Within r²SCAN+rVV10, one Si atom on free-standing graphene with a divacancy rebuilt as three pentagons and three heptagons (at the transition state for permeation) (remark: bonds of the sheet break open) is found to have a total spin moment Ms of 0.00 Bohr magnetons.
Y,V co-doped antipolar orthorhombic Pbca ZrO2 with 6.25% Y and 6.25% V on the cation sites (cell and ions relaxed to zero stress, single Zr28Y2V2O64 SQS cell) was studied in DFT (LDA) (remark: not checked against measurements), where its energy difference from the polar Pca2_1 phase, E − E(Pca2_1) equals -3.1 meV per formula unit.
The point defect Ir_Ga in GaN (charge -1, spin 3/2, about C3v symmetry, nucleus: Ga with 4 N at 1.90 to 1.96 Å, 3.19 Å from the atom with the most spin, mean of 6 alike) was studied in hybrid DFT (HSE06) (remark: the isotropic part lacks core polarization), where its ⁶⁹Ga isotropic hyperfine coupling equals -1.72 MHz and its anisotropic part (A∥ − a_iso)/2 of the ⁶⁹Ga hyperfine interaction equals 0.64 MHz.
The P_Ge-Sb_Ge complex in Ge (total spin moment of 0 μB in the +2 charge state and 1 μB in the +1 charge state) was studied in HSE06 + one-dimensional multiphonon theory (remark: one charge is never the lowest (negative U); the pair isn't bound at some charges; such values missed their lab check badly, and real capture can be far faster), where its σp (direct multiphonon, 300 K, q = +1) equals 3.3e-18 cm², its σp (direct multiphonon, 150 K, q = +1) equals 1.2e-18 cm², its σp (direct multiphonon, 450 K, q = +1) equals 4.4e-18 cm², its nonradiative hole capture coefficient at room temperature, direct multiphonon emission, for a centre initially in charge state +1 equals 6.1e-11 cm³/s and its activation energy of the hole capture cross section near 300 K for charge state +1 equals 0.03 eV.
Within transition-state theory on HSE06-D3(BJ)//r²SCAN+rVV10 with a CCSD(T) cluster correction, the reaction O-BMe2* + NH3 → O-BMe(NH2)* + CH4 (co-reactant's ligand exchange; following O-H* + BMe3 → O-BMe2* + CH4; the grafted B is bonded to one O of the surface) on α-cristobalite SiO2(101) with 4.9 single silanols per nm² (1.63 nm² cell) (remark: r2SCAN+rVV10 missed its lab check on barriers) is found to have a log10(k/s⁻¹) from the adsorbed state at 300 °C of -3.9 and a log10(k/s⁻¹) from the adsorbed state at 400 °C of -1.6.
Within r²SCAN with half a core hole, an O atom (neighbours Ga at 1.90 Å (which has 4 O), In at 2.02 Å (4 O), In at 2.07 Å (5 O)) in a-InGaZnO4 at a low density of 4.75 g/cm³ (no defects, quench #8, broadening = 1 eV, energy calibrated to expt. ZnO peak) (remark: not checked against measurements; a learned potential made the glass) is found to have an oxygen K-edge photoabsorption cross section at peak 1 of 4 of 0.87 Mb, a peak absorption cross section at the oxygen K edge (2nd peak out of 4) of 1.16 Mb, an O K-edge XANES peak cross-section (peak 3 of 4) of 0.57 Mb and a σ_peak (O K-edge, peak 4 of 4) of 0.56 Mb.
AlSb (F-43m) at a substitutional Be doping level of 2.7×10²⁰ cm⁻³ (Al-site dopant fraction x = 1.56%) (ordered doping with neutral centers, lattice parameters constrained to undoped r2SCAN+rVV10 values, excluding spin-orbit coupling) was studied in TASK on r²SCAN geometries (remark: not checked against measurements), where its valence-band shift ΔEv relative to the undoped crystal, aligned at the host cores equals 0.050 eV, its Bloch character retained by the valence band edge equals 98 %, its Be character of the VBM equals 0.4 %, its ΔE_CBM (doped minus undoped, host cores aligned) equals 0.029 eV, its retained spectral weight at the conduction band minimum (CBM) equals 100 % and its Be contribution to the conduction band minimum equals 0.3 %.
Within r²SCAN+rVV10, the reaction Si-O + H2 → Si-H + H-O of one molecule with one Si-O bond in amorphous Hf2Si2O5N2 (at one 1.64 Å bond picked for a low transition state, with the attacked Si bonded to 3 O and 1 N, and the leaving O to 1 Si and 2 Hf at angles of 90° and 138° to the bond) (remark: a learned potential made the glass) is found to have a ZPE correction to the energy of the reactant complex (relative to the isolated molecule and pristine glass) of 0.09 eV.